Task: estimate the r2SCAN result for Cu2CoGa in P4/mmm.
Answer: plasma frequency ωp 6.35 eV, square root of the mean-square Fermi velocity 9.00 ×10⁵ m/s, ρλ 11.8 ×10⁻¹⁶ Ω m², minimum unscreened plasma frequency 5.91 eV, ħω_p (max) 6.55 eV and resistivity scaling figure of merit ρλ for the best axis 11.1 ×10⁻¹⁶ Ω m²

Q: What does r2SCAN give for LaRu2Sb2 in P4/nmm (remark: metallic, and in good metals electrons carry most of the heat)?
A: The bulk modulus divided by modulus of rigidity is 2.98, the speed of longitudinal sound waves is 4.62 km s⁻¹, the transverse speed of sound is 2.23 km s⁻¹, the mean sound speed is 2.50 km s⁻¹, the Debye temperature TD is 267 K and the κL,min is 0.65 W/(m·K).

Q: What does r2SCAN give for Ti₂FePt₉ in P4/mmm, no. 123?
A: The d(log moment)/d(log volume) is 0.24 and the B is 255 GPa.

Task: estimate the r2SCAN result for Nb₂Ru₃Ir₃ in Pmmm, no. 47.
Answer: electric field gradient Vzz at Nb 0.76 ×10²¹ V/m², Nb-site field-gradient asymmetry parameter 0.79, modulus of the niobium nuclear quadrupole coupling e²Qq/h 5.89 MHz and highest-frequency Nb NQR line 0.930 MHz

Task: estimate the r2SCAN result for Pt3Sn2 in Cmcm.
Answer: hyperbolic spectral bandwidth Δ(ħω) 0.00 eV and average interband dielectric loss factor ε″ over the 800–2500 nm band 24

Task: estimate the r2SCAN result for Ba₂Sn₃Ge₂ in C2/m, no. 12.
Answer: unscreened Drude plasma energy 2.98 eV, minimum unscreened plasma energy over polarizations 1.55 eV, lowest-energy plasmon 11.35 eV, solar absorptance of an opaque sample 49 %, luminous transmittance T_lum for a 10 nm thin film 25 % and hyperbolic spectral bandwidth Δ(ħω) 0.00 eV

Q: What does r2SCAN give for SrLaY₂Ru in P4/mmm, no. 123?
A: The modulus of rigidity (G) is 20.5 GPa, the E-modulus is 52.9 GPa, the Poisson's ratio (μ) is 0.29, the ρ is 4.84 g/cm^3, the B is 42.3 GPa and the universal elastic anisotropy (AU) is 0.06.

Q: What does r2SCAN give for ScRu₂GaC in Cmcm, no. 63?
A: The modulus of the ruthenium nuclear quadrupole coupling e²Qq/h is 69.2 MHz, the highest-frequency Ru NQR line is 19.8 MHz, the electric field gradient Vzz at Ga is 7.99 ×10²¹ V/m², the Ga-site field-gradient asymmetry parameter is 0.99, the modulus of the gallium nuclear quadrupole coupling e²Qq/h is 33.1 MHz and the highest-frequency Ga NQR line is 19.0 MHz.